Simulation summary

Task: estimate the r²SCAN+U result for triclinic Fe2CrTi3(PO4)6 (P1, triclinic).
Answer: hole mass mh at 9° off the b-axis 40 m_e

Q: What does r²SCAN+rVV10 give for monoclinic TlNbOI4 (C2, monoclinic)?
A: The mh* (∥ c) is 0.31 m_e, the hole effective mass perpendicular to the bc plane is 0.94 m_e and the mh* along b is 2.9 m_e.

Task: estimate the r2SCAN result for trigonal CsInMo2O8 (P-3m1, trigonal).
Answer: hole effective mass mh* in the (001) plane 4.2 m_e and mh* (∥ c) 5.1 m_e

Task: estimate the r²SCAN+rVV10 result for monoclinic Ba4Bi2S (C2/m, monoclinic).
Answer: hole mass 15° off the bc-plane normal 0.18 m_e, mh* along b 0.85 m_e and hole mass 15° off the c-axis 5.0 m_e

Q: What does r²SCAN+rVV10 give for RbNa2Sn2Cl7 (Imm2)?
A: The hole effective mass along a is 0.29 m_e and the mh* (∥ c) is 0.40 m_e.

Q: What does r²SCAN+rVV10 give for NaHg2InS4 (I-42m)?
A: The hole effective mass mh* in the (001) plane is 0.93 m_e and the mh* (∥ c) is 0.61 m_e.

Q: What does r²SCAN+rVV10 give for Rb2BaO2 (P21/c)?
A: The mh* (∥ c) is 9.4 m_e, the mh* along b is 10 m_e and the hole effective mass perpendicular to the bc plane is 28 m_e.

Task: estimate the r2SCAN result for monoclinic Cu2MgSiTeSe3 (Cm, monoclinic).
Answer: mh* along b 0.34 m_e, hole mass 10° off the ab-plane normal 1.1 m_e and hole effective mass at 10° from the a axis 4.3 m_e